Computed values

formula  symmetry  case  method  remark  quadrupole coupling eQVzz/h of ²⁵Mg [MHz]  net spin on the atom (in its Voronoi cell) [electrons]
magnesium oxide  -  Li replacing Mg adjacent to N replacing O, charge +1, spin 1/2, about C1 symmetry, nucleus: Mg with 5 O at 2.04 to 2.12 Å and 1 N at 2.32 Å, 2.32 Å from the atom with the most spin, mean of 2 alike  DD-PBE0 on HSE06 geometries  this charge is never the stable one  6.56  0.026
cubic diamond (carbon)  -  substitutional Mg adjacent to substitutional Si, charge -1, spin 1/2, about Cs symmetry, nucleus: Mg with 9 C at 1.80 to 2.22 Å and 1 Si at 2.22 Å, part of the defect, 1.8 Å from the atom with the most spin  DD-PBE0 on HSE06 geometries  -  -16.7  0.025
o-hafnium oxide  Pca21  La replacing Hf adjacent to Mg replacing Hf, charge 0, spin 1/2, about C1 symmetry, nucleus: Mg with 7 O at 2.00 to 2.46 Å, part of the defect, 2.46 Å from the atom with the most spin  r2SCAN on HSE06 geometries  the electron may be partly the host's own  9.31  -0.001
sapphire (alumina)  -  Hf replacing Al adjacent to Mg replacing Al, charge -1, spin 1/2, about C3 symmetry, nucleus: Mg with 6 O at 1.96 to 2.13 Å, part of the defect, 2.78 Å from the atom with the most spin  PBEsol on HSE06 geometries  -  3.81  0.014